Calculated properties

the gas-phase protolysis Pt(CH3)(NH2)(CO)2 + NH3 → Pt(NH2)2(CO)2 + CH4
functional: ωB97X-D3(BJ)
r_Pt–N (new bond in product 1): 2.00 angstrom
Mayer's bond order for the new platinum-nitrogen bond in the first-listed product: 0.88
Hirshfeld atomic charge of platinum in product 1: 0.35 e
r_H–C (new bond in product 2): 1.10 angstrom
H–C Mayer bond order in the second product (new bond): 1.00